Calculated properties

Compound; Case; Method; Remark; Result
otherwise H-covered Si(001)-2×1 with rebonded SB steps; reaction Si3H8(g) → Si2H5* + SiH3* (dissociative adsorption) at the two atoms of the upper terrace's last dimer (bare Si and bare Si), 4.73 nm² cell; r²SCAN+rVV10; not checked against measurements; "E_ads before reaction (negative = bound) -0.45 eV; reaction energy relative to the separated reactants -2.61 eV"
α-cristobalite SiO2(101) with 4.9 single silanols per nm²; "reaction O-SiMe2(NMe2)* + H2O → O-SiMe2(OH)* + HNMe2 (co-reactant's ligand exchange; following O-H* + SiMe2(NMe2)2 → O-SiMe2(NMe2)* + HNMe2; the grafted Si is bonded to one O of the surface), 1.63 nm² cell"; ωB97M-V//r²SCAN+rVV10 with a CCSD(T) cluster correction; not checked against measurements; "E_ads before reaction (negative = bound) -0.69 eV; reaction energy ΔE, separated reactants → separated products -0.13 eV; ΔE_rxn from the separated reactants to the adsorbed products, prior to desorption -0.40 eV; energy cost of desorbing the gaseous product from the surface 0.27 eV"